## InGaZnO4 (P2/m), Mg on Zn's site next to interstitial O, Ga and Zn ordered in rows, charge +1, spin 1/2, about Cs symmetry, nucleus: Ga with 5 O at 1.86 to 2.21 Å, 3.57 Å from the atom with the most spin, mean of 2 alike
DD-PBE0 on HSE06 geometries results
C<sub>Q</sub>(⁶⁹Ga): 16.2 MHz
N↑ − N↓ in the atom's Voronoi cell: -0.001 electrons

## wurtzite GaN (P63mc), Ga on N's site, charge +1, spin 3/2, about C3v symmetry, nucleus: Ga with 3 N at 1.92 Å and 1 Ga at 2.33 Å, 2.33 Å from the atom with the most spin, mean of 3 alike
DD-PBE0 on HSE06 geometries results
C<sub>Q</sub>(⁶⁹Ga): 32.2 MHz
N↑ − N↓ in the atom's Voronoi cell: 0.207 electrons

## beta-gallium oxide (C2/m), defect pair of nitrogen incorporated on the oxygen sublattice and hydrogen at an interstitial site, charge +1, spin 1/2, on the O site with 3 Ga at a mean 1.87 Å, about C1 symmetry, nucleus: Ga with 4 O at 1.81 to 1.88 Å, 3.4 Å from the atom with the most spin
DD-PBE0 on HSE06 geometries results
remark: this charge is never the stable one
C<sub>Q</sub>(⁶⁹Ga): -24.0 MHz
N↑ − N↓ in the atom's Voronoi cell: -0.001 electrons